First-principles data

r2SCAN+D3(BJ) predicts that C₆H₁₂N₂O₄ in P1̄ has a median optical transition energy of 12.09 eV.
rev-vdW-DF2 predicts that TiAgPtAl in I4̄m2 has a calculated band gap of 0.00 eV.
MACE-MPA-0 (machine-learned potential) predicts that CdMn₂SSe₂ in Imm2 (remark: not the ground state) has a B0 of 44 GPa.
LAK predicts that Zn₂CdS₃ in Cmc2₁ has an effective mass of electrons of 0.21 mₑ.